First-principles data

According to HSE06 on r2SCAN+rVV10 geometries, a free-standing (010) film of 6 cation layers cut from polar orthorhombic (Pca21) Hf0.5Zr0.5O2 (polar axis c, Hf and Zr in alternate planes, with 2 NH3 taken up on each face per 27 Å² cell) (remark: not checked against measurements; the bare film is only metastable) has an adsorption energy per NH3 relative to the bare film (negative if favorable) of -1.026 eV.
At the one-shot HSE06 on r2SCAN+rVV10 orbitals and geometries level, a freestanding (101)-oriented ZrO2 thin film 8 cation layers thick, cut from the ferroelectric orthorhombic Pca2_1 phase (polar direction [001], 1×2 periodicity, OH⁻/H⁺ adsorbed on the positive/negative surface, 3 of each ion per 74 Å² cell) (remark: not checked against measurements; includes the effect of the field from its faces' net charge; the bare film is only metastable) shows a ΔE per surface charge pair added by H2O uptake, vs. the bare slab (negative if favorable) of -2.190 eV.
According to r2SCAN on r2SCAN+rVV10 geometries, a freestanding (011)-oriented HfO2 thin film 8 cation layers thick, cut from the ferroelectric orthorhombic Pca2_1 phase (c-axis polarization, substitution of 2 F for one O on both sides of the slab (1 per side, cell area 37 Å²)) (remark: not checked against measurements; includes the effect of the field from its faces' net charge; the bare film is only metastable; it may have no barrier to the lower form; only metastable) has an E(products) − E(reactants) per O replaced by 2 F when the clean slab reacts with HF and liberates H2O of -3.064 eV.